Simulation summary

Compound & Symmetry & Method & Remark & E_f [eV atom⁻¹] \\
\hline
PdNiIn & P4/nmm, No. 129 & SevenNet-0 (machine-learned potential) & - & -0.20 \\
Ru5Ni3Ag2 & Cmmm & r²SCAN & doubtful: it includes the strain energy of another functional's geometry & 0.49 \\